{"compound": "α-cristobalite SiO2(101) surface with 4.9 single silanol groups per nm²", "system": "band of the Si-O stretch of OH bonded to Si (mixed with the bend of OH bonded to Si; motion of the slab's own bonds; the lower in wavenumber of 2 such; one mode per cell) at the reacting site before the step Zr-O-H* + Hf(NMe2)4 → Zr-O-Hf(NMe2)3* + HNMe2 (earlier: ZrCl4 binds at O-H and loses Cl as HCl, then H2O replaces the grafted group's Cl with OH, releasing HCl (three times)), in-plane cell area of 1.6 nm²", "method": "GGA-PBEsol", "mean length of the bonds involved in the stretch [Å]": 1.621}
{"compound": "hydroxylated (-111) surface of monoclinic HfO2 with 2.3 terminal and 2.3 bridging OH groups per nm²", "system": "Si atom (bonded to 3 H, and to O of the surface) of intact adsorbed SiH3Cl, adsorbed at an areal density of 0.76/nm²", "method": "PBEsol ΔSCF on r²SCAN+rVV10 geometries", "remark": "its lab check passed, but had no case like this; partly dissociated, with a bond stretched by over 18%; at best metastable, as a reacted form is lower", "Si 2p3/2 BE (vs. E_vac of the adsorbate-free surface, one-point calibration to experiment) [eV]": 106.12}
{"compound": "non-crystalline In-Zn oxide of metal composition In:Zn = 1:5", "system": "O atom (bonded to 1 In and 3 Zn at 1.99 to 2.12 Å), no defects, quench #6", "method": "r²SCAN", "remark": "such values missed their lab check; a learned potential made the glass", "¹⁷O quadrupolar coupling constant C_Q [MHz]": -3.05, "electric field gradient asymmetry parameter": 0.77}
{"compound": "amorphous phase of MgAl2O4", "system": "reaction Mg-O + HF → Mg-F + H-O of one molecule with one Mg-O bond, for one 1.96 Å bond chosen for a low-energy transition state, attacked Mg bonded to 5 O, leaving O bonded to 2 Al and 1 Mg at 109° and 133° to that bond", "method": "r²SCAN+rVV10", "remark": "this method missed its lab check on reaction energies; a learned potential made the glass; other bonds change too; the search is unsure in glasses with a metal; the attacked bond doesn't fully break", "reaction energy relative to the gas-phase molecule and the pristine glass (negative = exothermic) [eV]": -0.79}
{"compound": "NH2/NH-terminated β-Si3N4(0001) with 6.0 NH2 nm⁻² and 6.0 NH nm⁻²", "system": "Cl atom (in a molecule with no bond to the surface; bonded to Cl; accepting an H bond from N) of intact adsorbed Cl2, adsorbed at an areal density of 0.67/nm²", "method": "r²SCAN ΔSCF on r²SCAN+rVV10 geometries", "remark": "not checked against measurements", "initial-state (IS) contribution to the Cl 2p3/2 core-electron binding energy (CEBE) shift from Cl bound to another Cl atom in gaseous Cl2 [eV]": -1.74}
{"compound": "adsorbed cyclo-CH2CH2CH2CH2CHCH on the (100) surface of iridium", "method": "detailed balance with unit sticking on optB88-vdW//rev-vdW-DF2", "remark": "the same calculation in rev-vdW-DF2 missed its lab check on binding energies", "lg(k_des/s⁻¹) at T = 200 °C": -1.1, "lg(k_des/s⁻¹) at T = 300 °C": 2.2, "lg(k_des/s⁻¹) at T = 400 °C": 4.4}
{"compound": "the gas-phase ligand exchange SnCl4 + GeH4 → SnHCl3 + GeH3Cl", "method": "r²SCAN-D4//ωB97X-D3(BJ)", "remark": "not checked against measurements", "reaction enthalpy ΔH_r (298 K) [kJ/mol]": 5.6}
{"compound": "aqueous conversion of [Ag(C2HO4)(H2O)2] (distorted T-shaped, singlet, ligand bound by 1 carboxyl O, protonated at carboxyl O) to [Ag(C2HO4)(H2O)] (T-shaped, singlet, ligand bound by 2 carboxyl O, protonated at carboxyl O)", "system": "balanced by liquid water; ligand, in any protonation state: oxalate", "method": "ωB97M-V/SMD//B3LYP-D4 with no outer waters", "remark": "not checked against measurements", "standard Gibbs energy change (ΔG°, 25 °C) [kJ/mol]": -4.9}
{"compound": "β-Ga2O3", "space_group": "C2/m", "system": "Cd on Ga's site, on the Ga site with 6 O neighbours at a mean 2.00 Å, net spin 1 μB at charge 0 and 0 μB at charge -1", "method": "DD-r²SCAN", "remark": "such values missed their lab check", "classical (Franck-Condon) emission energy for radiative electron capture at charge 0 [eV]": 2.70, "vertical photoionisation energy for electron release from charge state -1 [eV]": 4.82}
{"compound": "Ge(110) with a single hydrogen atom chemisorbed on each first-layer germanium atom", "system": "etch step (*Ge)(*GeH)2GeH + NF2(g) → (*Ge)(*GeH)2Ge• + NHF2(g) (NF2• taking H), simulation cell of 1.36 nm²", "method": "r²SCAN+rVV10", "Δμ_z per cell (TS − initial surface, z pointing out of the surface) [e Å]": -0.20, "TS Hirshfeld charge (reacting Ge atom) [e]": 0.03, "TS Hirshfeld charge (reacting H atom) [e]": -0.04, "TS Hirshfeld charge (reacting N atom) [e]": 0.10, "Δμ per cell along the outward normal (final minus initial surface, any gaseous product removed) [e Å]": -0.02}
{"compound": "Si(001)–SiO2 interface", "system": "added Sb atom (bonded to 3 Si at 2.57 to 2.63 Å; 0.3 Å into the Si from the interface) at a Si dangling bond (backed by three Si, a model of the Pb1 centre) with Sb in place of the Si (charge 0; 0.3 Å into the Si from the interface) in a stack", "method": "HSE", "remark": "one small model of the interface", "IAO partial charge on Sb in the ground state [e]": 0.00}
{"compound": "wurtzite AlN", "space_group": "P63mc", "system": "sulfur–germanium defect pair (SN–GeAl), charge -1, spin 1/2, about Cs symmetry, nucleus: N with 4 Al at 1.86 to 1.91 Å, 3.16 Å from the atom with the most spin", "method": "HSE", "nitrogen-14 hyperfine interaction tensor eigenvalue closest to zero [MHz]": 17.3, "intermediate-magnitude principal value of the ¹⁴N hyperfine tensor [MHz]": 17.4, "principal ¹⁴N hyperfine coupling constant of largest magnitude [MHz]": 21.9, "core-polarization contribution to the ¹⁴N isotropic hyperfine coupling constant [MHz]": -1.11}
{"compound": "COOH* on p-cymene-precovered Ru(10-15) (0.6 cymene/nm²)", "system": "1.69 nm² cell, cymene: p-cymene", "method": "RPBE//rev-vdW-DF2", "remark": "the same calculation in rev-vdW-DF2 missed its lab check on clean surfaces; the search may have missed a lower arrangement of the layer", "E_f [H2O(g)/CH4(g)/H2(g) reference] [eV]": 1.64}
{"compound": "reaction RhCl(CO)2* → RhCl(CO)* + CO* on Si-terminated MnP-type RhSi(011) (axes b < a < c) precovered with 7.6 CH3 per nm²", "system": "in-plane cell area 1.58 nm²", "method": "r²SCAN+rVV10//rev-vdW-DF2", "remark": "the same calculation in rev-vdW-DF2 missed its lab check on clean surfaces' barriers; the surface itself rearranges; the layer rearranges into a higher form than its reference, and a lower one may exist; the search may have missed a lower arrangement of the layer; the barrier may be far too high, as the top wasn't joined to the reactant; no saddle, as the path falls straight to the products", "maximum energy along the proposed reaction path, relative to the adsorbed reactant [eV]": 0.52}
{"compound": "monoclinic ZrO2", "space_group": "P21/c", "system": "iridium replacing zirconium (IrZr), spin state with total moment 1 μB for defect charge 0 and 0 μB for defect charge -1", "method": "r²SCAN", "offset ΔQ of the potential energy curve minima for charge states 0 and -1 [amu^½ Å]": 1.70, "maximum atomic displacement between charge states 0 and -1 [Å]": 0.12}
{"compound": "the reaction RhCl(PF3)2* → RhCl(PF3)* + PF3* on Rh(211) precovered with 11.2 B per nm²", "system": "1.78 nm² cell", "method": "harmonic transition-state theory on RPBE//rev-vdW-DF2", "remark": "the surface itself rearranges; may be too fast, as any rise to the separated fragments isn't counted", "reactive sticking coefficient at 300 °C (log10)": 0.0}